DD-RSH-CAM run on rutile TiO2 [P42/mnm], Si on Ti's site (remark: a charge may not be stable) finished: zero-phonon energy for electron capture at a centre of charge +1 = 3.00 eV, structural relaxation energy after a defect of charge +1 captures an electron = 1.49 eV, average vibrational quantum for electron capture by a centre of charge +1 = 63 meV, Huang–Rhys factor (lower bound) for electron capture in the +1 charge state = 23.7, classical energy barrier to non-radiative electron capture by the defect in charge state +1 = 0.38 eV, photoluminescence peak energy for radiative recombination of a conduction-band electron with the defect in charge state +1 = 1.51 eV
DD-RSH-CAM run on zinc-blende AlAs [F-43m], Sr on Al's site (remark: this method missed its lab check on levels) finished: zero-phonon energy for electron capture at a centre of charge 0 = 1.29 eV, structural relaxation energy after a defect of charge 0 captures an electron = 0.34 eV, average vibrational quantum for electron capture by a centre of charge 0 = 28 meV, classical energy barrier to non-radiative electron capture by the defect in charge state 0 = 0.66 eV, photoluminescence peak energy for radiative recombination of a conduction-band electron with the defect in charge state 0 = 0.95 eV, full width at half maximum of the emission band at 300 K for electron capture at charge 0 = 0.33 eV
r2SCAN with HSE06 band edges run on CuAu-ordered Ga0.5Al0.5As [P-4m2], ruthenium at the aluminum position, alloy with an ordered atomic arrangement finished: zero-phonon energy for electron capture at a centre of charge +1 = 0.93 eV, structural relaxation energy after a defect of charge +1 captures an electron = 0.19 eV, average vibrational quantum for electron capture by a centre of charge +1 = 24 meV, Huang–Rhys factor (lower bound) for electron capture in the +1 charge state = 7.8, classical energy barrier to non-radiative electron capture by the defect in charge state +1 = 0.73 eV, full width at half maximum of the emission band at 300 K for electron capture at charge +1 = 0.24 eV
r2SCAN+rVV10 with HSE06 band edges run on cristobalite-like GeSe2 [I-42d], Br on Se's site (remark: this method missed its lab check on levels) finished: zero-phonon transition energy for hole capture by the q = -1 defect = 1.33 eV, reorganisation energy λ for hole capture by a centre of charge -1 = 0.36 eV, mean energy of the phonons coupled to hole capture by a centre of charge -1 = 22 meV, classical energy barrier for hole capture by multiphonon emission at charge -1 = 0.66 eV, PL band width W(300 K) for hole capture by the -1 state = 0.33 eV
DD-RSH-CAM run on magnesium aluminum oxide spinel [Fd-3m], chlorine interstitial (remark: a lower state may be missing; not converged with the cell's size; the guest may have taken a host atom's site; this method missed its lab check on levels) finished: zero-phonon transition energy for hole capture by the q = -1 defect = 5.07 eV, reorganisation energy λ for hole capture by a centre of charge -1 = 2.10 eV, mean energy of the phonons coupled to hole capture by a centre of charge -1 = 66 meV, HR factor S, lower limit (h⁺ capture, charge state -1) = 31.8, classical energy barrier for hole capture by multiphonon emission at charge -1 = 1.05 eV, free-to-bound emission peak (radiative hole capture, initial q = -1) = 2.97 eV
DD-RSH-CAM run on hafnon (hafnium orthosilicate), chlorine interstitial (remark: a lower state may be missing; this method missed its lab check on levels) finished: zero-phonon energy for electron capture at a centre of charge 0 = 5.01 eV, structural relaxation energy after a defect of charge 0 captures an electron = 1.98 eV, average vibrational quantum for electron capture by a centre of charge 0 = 63 meV, Huang–Rhys factor (lower bound) for electron capture in the 0 charge state = 31.6, classical energy barrier to non-radiative electron capture by the defect in charge state 0 = 1.16 eV, photoluminescence peak energy for radiative recombination of a conduction-band electron with the defect in charge state 0 = 3.03 eV
HSE06 run on wurtzite CdSe [P63mc], interstitial Mo (remark: a lower state may be missing; this method missed its lab check on levels) finished: zero-phonon transition energy for hole capture by the q = +2 defect = 0.82 eV, reorganisation energy λ for hole capture by a centre of charge +2 = 0.82 eV, mean energy of the phonons coupled to hole capture by a centre of charge +2 = 14 meV, HR factor S, lower limit (h⁺ capture, charge state +2) = 57.9, classical energy barrier for hole capture by multiphonon emission at charge +2 = 0.00 eV
r2SCAN+rVV10 with HSE06 band edges run on h-BN [P63/mmc], In on B's site (remark: a charge may not be stable) finished: zero-phonon transition energy for hole capture by the q = -1 defect = 3.96 eV, reorganisation energy λ for hole capture by a centre of charge -1 = 1.01 eV, mean energy of the phonons coupled to hole capture by a centre of charge -1 = 63 meV, classical energy barrier for hole capture by multiphonon emission at charge -1 = 2.15 eV, PL band width W(300 K) for hole capture by the -1 state = 0.65 eV
HSE06 run on ordered Ga0.125Al0.875N [Cm], lanthanum at the aluminum position, ordered alloy, Wyckoff position 2a, coordinated by 4 N at an average distance of 1.90 Å finished: zero-phonon energy for electron capture at a centre of charge +1 = 4.64 eV, structural relaxation energy after a defect of charge +1 captures an electron = 0.72 eV, average vibrational quantum for electron capture by a centre of charge +1 = 68 meV, Huang–Rhys factor (lower bound) for electron capture in the +1 charge state = 10.6, classical energy barrier to non-radiative electron capture by the defect in charge state +1 = 5.33 eV, photoluminescence peak energy for radiative recombination of a conduction-band electron with the defect in charge state +1 = 3.92 eV
HSE06 run on zinc-blende BP [F-43m], interstitial As (remark: a lower state may be missing; not converged with the cell's size; this method missed its lab check on levels) finished: zero-phonon transition energy for hole capture by the q = -1 defect = 1.17 eV, reorganisation energy λ for hole capture by a centre of charge -1 = 0.20 eV, mean energy of the phonons coupled to hole capture by a centre of charge -1 = 53 meV, HR factor S, lower limit (h⁺ capture, charge state -1) = 3.9, classical energy barrier for hole capture by multiphonon emission at charge -1 = 1.15 eV, free-to-bound emission peak (radiative hole capture, initial q = -1) = 0.97 eV
r2SCAN with HSE06 band edges run on α-silicon nitride, phosphorus at the silicon position, at the 6c position, 4 × N at ⟨d⟩ = 1.73 Å (remark: this method missed its lab check on levels) finished: zero-phonon transition energy for hole capture by the q = -1 defect = 3.92 eV, reorganisation energy λ for hole capture by a centre of charge -1 = 2.25 eV, mean energy of the phonons coupled to hole capture by a centre of charge -1 = 54 meV, HR factor S, lower limit (h⁺ capture, charge state -1) = 41.2, classical energy barrier for hole capture by multiphonon emission at charge -1 = 0.31 eV, PL band width W(300 K) for hole capture by the -1 state = 0.93 eV
HSE06 run on bromellite (beryllia), nickel at the beryllium position (remark: this method missed its lab check on levels) finished: zero-phonon transition energy for hole capture by the q = -1 defect = 5.63 eV, reorganisation energy λ for hole capture by a centre of charge -1 = 1.03 eV, mean energy of the phonons coupled to hole capture by a centre of charge -1 = 111 meV, HR factor S, lower limit (h⁺ capture, charge state -1) = 9.3, classical energy barrier for hole capture by multiphonon emission at charge -1 = 5.12 eV, free-to-bound emission peak (radiative hole capture, initial q = -1) = 4.60 eV
DD-RSH-CAM run on zinc(II) oxide, platinum at the zinc position finished: zero-phonon energy for electron capture at a centre of charge +2 = 2.31 eV, structural relaxation energy after a defect of charge +2 captures an electron = 1.03 eV, average vibrational quantum for electron capture by a centre of charge +2 = 64 meV, classical energy barrier to non-radiative electron capture by the defect in charge state +2 = 0.39 eV, photoluminescence peak energy for radiative recombination of a conduction-band electron with the defect in charge state +2 = 1.27 eV, full width at half maximum of the emission band at 300 K for electron capture at charge +2 = 0.66 eV
HSE06 run on monoclinic HfO2 [P21/c], interstitial Ag (remark: a lower state may be missing; the carriers may be the host's own; this method missed its lab check on levels) finished: zero-phonon energy for electron capture at a centre of charge +2 = 4.14 eV, structural relaxation energy after a defect of charge +2 captures an electron = 1.51 eV, average vibrational quantum for electron capture by a centre of charge +2 = 60 meV, classical energy barrier to non-radiative electron capture by the defect in charge state +2 = 1.14 eV, photoluminescence peak energy for radiative recombination of a conduction-band electron with the defect in charge state +2 = 2.63 eV, full width at half maximum of the emission band at 300 K for electron capture at charge +2 = 0.78 eV
DD-RSH-CAM run on indium gallium zinc oxide [R3m], gadolinium at the indium position (remark: not converged with the cell's size; the carriers may be the host's own; a charge may not be stable) finished: zero-phonon energy for electron capture at a centre of charge +1 = 3.35 eV, structural relaxation energy after a defect of charge +1 captures an electron = 1.33 eV, average vibrational quantum for electron capture by a centre of charge +1 = 40 meV, Huang–Rhys factor (lower bound) for electron capture in the +1 charge state = 33.0, classical energy barrier to non-radiative electron capture by the defect in charge state +1 = 0.77 eV, photoluminescence peak energy for radiative recombination of a conduction-band electron with the defect in charge state +1 = 2.02 eV
DD-RSH-CAM run on 2H-tungsten diselenide, potassium at the tungsten position finished: zero-phonon transition energy for hole capture by the q = -2 defect = 0.87 eV, reorganisation energy λ for hole capture by a centre of charge -2 = 0.06 eV, free-to-bound emission peak (radiative hole capture, initial q = -2) = 0.81 eV, PL band width W(300 K) for hole capture by the -2 state = 0.13 eV
r2SCAN with HSE06 band edges run on c-boron arsenide, cobalt at the boron position (remark: this method missed its lab check on levels) finished: zero-phonon energy for electron capture at a centre of charge 0 = 0.98 eV, structural relaxation energy after a defect of charge 0 captures an electron = 0.11 eV, average vibrational quantum for electron capture by a centre of charge 0 = 68 meV, Huang–Rhys factor (lower bound) for electron capture in the 0 charge state = 1.6, classical energy barrier to non-radiative electron capture by the defect in charge state 0 = 1.72 eV, full width at half maximum of the emission band at 300 K for electron capture at charge 0 = 0.22 eV
DD-RSH-CAM run on ordered In0.75Al0.25As [P-43m], nitrogen interstitial, alloy with an ordered atomic arrangement (remark: a lower state may be missing; this method missed its lab check on levels) finished: zero-phonon energy for electron capture at a centre of charge +1 = 0.80 eV, structural relaxation energy after a defect of charge +1 captures an electron = 1.14 eV
r2SCAN with HSE06 band edges run on tetragonal PbTiO3 [P4mm], C on Ti's site finished: zero-phonon energy for electron capture at a centre of charge +2 = 2.64 eV, structural relaxation energy after a defect of charge +2 captures an electron = 1.02 eV, average vibrational quantum for electron capture by a centre of charge +2 = 50 meV, Huang–Rhys factor (lower bound) for electron capture in the +2 charge state = 20.2, classical energy barrier to non-radiative electron capture by the defect in charge state +2 = 0.65 eV, full width at half maximum of the emission band at 300 K for electron capture at charge +2 = 0.62 eV
r2SCAN with HSE06 band edges run on 4H-SiC [P63mc], Mg on C's site, on the 2a site with 4 Si neighbours at a mean 1.89 Å (remark: an unsure finite-size correction) finished: zero-phonon energy for electron capture at a centre of charge +3 = 1.83 eV, structural relaxation energy after a defect of charge +3 captures an electron = 0.64 eV, average vibrational quantum for electron capture by a centre of charge +3 = 49 meV, Huang–Rhys factor (lower bound) for electron capture in the +3 charge state = 13.0, classical energy barrier to non-radiative electron capture by the defect in charge state +3 = 0.56 eV, full width at half maximum of the emission band at 300 K for electron capture at charge +3 = 0.48 eV
r2SCAN with HSE06 band edges run on rutile stannic oxide, ruthenium at the tin position finished: zero-phonon transition energy for hole capture by the q = 0 defect = 1.71 eV, reorganisation energy λ for hole capture by a centre of charge 0 = 0.59 eV, mean energy of the phonons coupled to hole capture by a centre of charge 0 = 72 meV, HR factor S, lower limit (h⁺ capture, charge state 0) = 8.1, classical energy barrier for hole capture by multiphonon emission at charge 0 = 0.54 eV, PL band width W(300 K) for hole capture by the 0 state = 0.52 eV
r2SCAN with HSE06 band edges run on germanium, silver substitutional (remark: an unsure finite-size correction; this method missed its lab check on levels) finished: zero-phonon energy for electron capture at a centre of charge 0 = 0.41 eV
r2SCAN with HSE06 band edges run on Si2ON2 [Cmc21], Ir on Si's site finished: zero-phonon transition energy for hole capture by the q = -1 defect = 3.49 eV, reorganisation energy λ for hole capture by a centre of charge -1 = 0.95 eV, mean energy of the phonons coupled to hole capture by a centre of charge -1 = 78 meV, classical energy barrier for hole capture by multiphonon emission at charge -1 = 1.71 eV, PL band width W(300 K) for hole capture by the -1 state = 0.67 eV
r2SCAN with HSE06 band edges run on C [Fd-3m], Ru on C's site finished: zero-phonon energy for electron capture at a centre of charge +1 = 4.95 eV, structural relaxation energy after a defect of charge +1 captures an electron = 0.08 eV, average vibrational quantum for electron capture by a centre of charge +1 = 123 meV, Huang–Rhys factor (lower bound) for electron capture in the +1 charge state = 0.7, classical energy barrier to non-radiative electron capture by the defect in charge state +1 = 71.78 eV, full width at half maximum of the emission band at 300 K for electron capture at charge +1 = 0.24 eV